First-principles data

Task: estimate the DFT (r2SCAN) result for D03 WTa3 in No. 225.
Answer: ρ 17.36 g/cm3, nearest-neighbor distance averaged over all atoms 2.826 angstrom, a 6.526 angstrom and average of the 8 shortest interatomic distances from the Ta site 2.826 angstrom

Q: What does DFT (LDA) give for Zn2AgAu3 in No. 123?
A: The E_f is -0.20 eV per atom.

Task: estimate the DFT (PBEsol) result for Pb5S3Se2 in No. 166 (uniaxially strained by -1.5% along [0001]) (remark: without LO-TO splitting).
Answer: highest optical phonon frequency at Γ 227 cm⁻¹

Q: What does r2SCAN+D3(BJ) give for AuPd in No. 12?
A: The V/N is 15.9 Å³ per atom.

Task: estimate the hybrid DFT (HSE06) result for YScIn2N4 in C2/m (+1.2% biaxial strain in the (001) plane).
Answer: calculated smallest direct gap 3.019 eV

Task: estimate the DFT (r2SCAN) result for AlRhCo2 in No. 123.
Answer: ρ 8.241 g/cm3, nearest-neighbor distance averaged over all atoms 2.537 angstrom, a 3.588 angstrom, lattice parameter c 3.877 angstrom and average of the 12 shortest interatomic distances from the Co site 2.607 angstrom

Q: What does hybrid DFT (HSE06) give for Ga2Al2N3As in P3m1?
A: The calculated bandgap energy is 0.00 eV.

Task: estimate the hybrid DFT (HSE06) result for rhombohedral Al4C3 (uniaxially strained by -0.5% along [1-100]).
Answer: calculated bandgap energy 2.12 eV
Experimentally, unstrained Al4C3 (R-3m) has a band gap of 3.0 eV (approximate value).